Computed values

1. GeBi3GaSe7 (space group #156): r2SCAN+rVV10 calculated density 6.966 g/cc, mean nearest-neighbour (NN) spacing 2.781 angstrom, length of lattice vector a 4.014 angstrom, c-axis lattice parameter 22.58 angstrom, mean distance between the gallium site and the 6 closest atoms 2.716 angstrom
2. WMo (space group R-3m), at 9 GPa: DFT (PBEsol) (remark: doubtful: the k-mesh, or the interpolation on it, may be too coarse) density of states N(E) averaged over approximately E_F ± 0.2 eV 0.767 states/eV per atom, ⟨v_F⟩ 6.891 10⁵ m/s
3. Ru2Pd5Ge2Si2 (space group #156): WC density of states N(E) averaged over approximately E_F ± 0.4 eV 0.496 states/eV per atom
4. 10H-silicon carbide (space group #156), +1% uniaxial deformation along [0001]: DFT (PBEsol) length of lattice vector a 3.075 angstrom, c-axis lattice parameter 25.43 angstrom, calculated density 3.197 g/cc, mean nearest-neighbour (NN) spacing 1.887 angstrom, minimum first-shell distance around Si 1.886 angstrom, first-shell Si bond distance (max.) 1.907 angstrom [observed: unstrained SiC (10H, P3m1): a = 3.08, c = 25.18 Å; unstrained SiC (alpha, wurtzite, P63mc): density 3.21 g/cm³ (300 K)]
5. In2PSb (space group #156): PBE+D3(BJ) cell volume per atom 29.8 A^3/atom
6. zinc-blende mercury telluride, +2.4% uniaxial deformation along [001]: Stillinger-Weber (force field) E_strain 1.804 meV/atom, σ (uniaxial, tension positive) 0.726 GPa
7. GeSnS2Se2, sheet: PET-OMat-S (machine-learned potential) (remark: without LO-TO splitting) highest optical phonon frequency at Γ 336 cm-1
8. NbSiC2 (space group #186), at 12 GPa: r2SCAN meta-GGA DOS at E_F 0.375 states/eV per atom